Calculated properties

Crystal  System  Functional  Remark  log10 of the reactive sticking coefficient at 300 °C, neglecting site blocking by the layer
bond-breaking step CH3OH* → CH2OH* + hydrogen adatom on iridium (111) with a preadsorbed CO density of 3.9 nm⁻²  slab cell with a surface area of 1.03 nm²  harmonic transition-state theory on optB88-vdW//rev-vdW-DF2  the same calculation in rev-vdW-DF2 missed its lab check on clean surfaces' barriers; any barrier to entering the layer is left out  -6.7
HCHO(ads) → HCO(ads) + H(ads) on Ru(0001) at an O precoverage of 11.8 nm⁻²  slab cell with a surface area of 1.02 nm²  harmonic transition-state theory on optB88-vdW//rev-vdW-DF2  the same calculation in rev-vdW-DF2 missed its lab check on clean surfaces' barriers; the barrier may be too high, as the path starts above the reactants' lowest state; any barrier to entering the layer is left out  -6.0
reaction Rh(CH2CHCHCH2)(Cp)* → Rh(cyclo[CCHCHCHCH])(CH2CHCHCH2)* + H* on Rh(111) precovered with 5.7 NH per nm²  slab cell with a surface area of 1.57 nm²  harmonic transition-state theory on r2SCAN+rVV10//rev-vdW-DF2  the same calculation in rev-vdW-DF2 missed its lab check on clean surfaces' barriers; the slab's lower magnetic state isn't used; may be too fast, as any rise to the separated fragments isn't counted  0.0
the reaction MoBr4* → MoBr3* + Br* on Mo(110) precovered with 10.7 NH per nm²  1.12 nm² cell  harmonic transition-state theory on rev-vdW-DF2  this method missed its lab check on clean surfaces' barriers; may be too fast, as any rise to the separated fragments isn't counted  0.0